According to r²SCAN+rVV10, Na2PdBr5 [Cmcm] has a ⟨V_Bader⟩(Na) of 9.5 Å³, a ⟨V_Bader⟩(Pd) of 15.7 Å³ and a ⟨V_Bader⟩(Br) of 37.7 Å³.
According to DFT-r2SCAN, Hf₆MnTe₂ [P6̄2m, #189] has a magnitude of m_s(Mn) with SOC of 2.29 μB and a total spin moment (SOC included) of 2.04 μB per formula unit.